DFT results

When YVO4 (space group I41/amd) is calculated with AMSET without the carriers' screening of phonons (r2SCAN's bands fitted to HSE06's, with spin-orbit coupling), the mobility of electrons at 900 K by AMSET is 2 cm²/(V s), the peak power factor with electrons at 900 K by AMSET is 2.4 μW/(cm K²), the Seebeck coefficient with 10¹⁹ electrons per cm³ at 900 K by AMSET is -434 μV/K, the peak figure of merit with electrons at 900 K for an assumed lattice is 0.19, the mobility of electrons at 900 K by AMSET along the second-best axis is 2 cm²/(V s) and the rate at which polar phonons scatter electrons in the pure crystal at 900 K is 678.6 per ps.
When BiCa2F (space group #14) (temperature: 900, carriers: electrons, doping: 19) is calculated with AMSET, without screening, in r2SCAN with spin-orbit coupling, the mobility of electrons at 900 K by AMSET is 4 cm²/(V s), the Seebeck coefficient with 10¹⁹ electrons per cm³ at 900 K by AMSET is -474 μV/K and the peak power factor with electrons at 900 K by AMSET is 6.9 μW/(cm K²).
We ran AMSET without the carriers' screening of phonons (r2SCAN's bands fitted to HSE06's, with spin-orbit coupling) on wolframite-type magnesium wolframate and found that its mobility of electrons at 900 K by AMSET is 0.0 cm²/(V s), its peak power factor with electrons at 900 K by AMSET is 1.6 μW/(cm K²), its Seebeck coefficient with 10¹⁹ electrons per cm³ at 900 K by AMSET is -583 μV/K, its peak figure of merit with electrons at 900 K for an assumed lattice is 0.14, its mobility of electrons at 900 K by AMSET along the second-best axis is 0.0 cm²/(V s) and its rate at which polar phonons scatter electrons in the pure crystal at 900 K is 999.9 per ps.
We ran AMSET without the carriers' screening of phonons (r2SCAN's bands fitted to HSE06's, with spin-orbit coupling) on BeGe2N4Zn (space group #7) (temperature: 900, bands: hse06, carriers: electrons, doping: 19) and found that its mobility of electrons at 900 K by AMSET is 44 cm²/(V s), its mobility of electrons at 900 K by AMSET along the second-best axis is 42 cm²/(V s), its share of polar phonons in the pure crystal's scattering of electrons at 900 K is 97 %, its rate at which polar phonons scatter electrons in the pure crystal at 900 K is 123.8 per ps, its mobility with 10¹⁹ electrons per cm³ at 900 K by AMSET is 33 cm²/(V s) and its conductivity with 10¹⁹ electrons per cm³ at 900 K by AMSET is 53 S/cm.
When wurtzite-derived orthorhombic zinc tin nitride (space group #33) is calculated with AMSET without the carriers' screening of phonons (r2SCAN's bands fitted to HSE06's, with spin-orbit coupling), the mobility of electrons at 900 K by AMSET is 152 cm²/(V s), the peak power factor with electrons at 900 K by AMSET is 6.1 μW/(cm K²), the Seebeck coefficient with 10¹⁹ electrons per cm³ at 900 K by AMSET is -182 μV/K, the peak figure of merit with electrons at 900 K for an assumed lattice is 0.41, the mobility of electrons at 900 K by AMSET along the second-best axis is 149 cm²/(V s) and the rate at which polar phonons scatter electrons in the pure crystal at 900 K is 70.8 per ps.
We ran AMSET without the carriers' screening of phonons (r2SCAN's bands fitted to HSE06's, with spin-orbit coupling) on Y2WO6 (yttrium oxytungstate) (space group #13) and found that its mobility of electrons at 900 K by AMSET is 0.0 cm²/(V s), its peak power factor with electrons at 900 K by AMSET is 0.7 μW/(cm K²), its Seebeck coefficient with 10¹⁹ electrons per cm³ at 900 K by AMSET is -605 μV/K, its peak figure of merit with electrons at 900 K for an assumed lattice is 0.06, its mobility of electrons at 900 K by AMSET along the second-best axis is 0.0 cm²/(V s) and its rate at which polar phonons scatter electrons in the pure crystal at 900 K is 913.0 per ps.
We ran AMSET without the carriers' screening of phonons (r2SCAN's bands fitted to HSE06's, with spin-orbit coupling) on Hg2MgSe3 (space group #44) and found that its mobility of electrons at 900 K by AMSET is 88 cm²/(V s), its peak power factor with electrons at 900 K by AMSET is 3.5 μW/(cm K²), its Seebeck coefficient with 10¹⁹ electrons per cm³ at 900 K by AMSET is -168 μV/K, its peak figure of merit with electrons at 900 K for an assumed lattice is 0.26, its mobility of electrons at 900 K by AMSET along the second-best axis is 84 cm²/(V s) and its rate at which polar phonons scatter electrons in the pure crystal at 900 K is 156.2 per ps.
We ran AMSET without the carriers' screening of phonons (r2SCAN's bands fitted to HSE06's, with spin-orbit coupling) on AlCdSSb (space group #160) and found that its mobility of electrons at 900 K by AMSET is 75 cm²/(V s), its peak power factor with electrons at 900 K by AMSET is 7.3 μW/(cm K²), its Seebeck coefficient with 10¹⁹ electrons per cm³ at 900 K by AMSET is -239 μV/K, its peak figure of merit with electrons at 900 K for an assumed lattice is 0.46, its mobility of electrons at 900 K by AMSET along the second-best axis is 66 cm²/(V s) and its rate at which polar phonons scatter electrons in the pure crystal at 900 K is 103.4 per ps.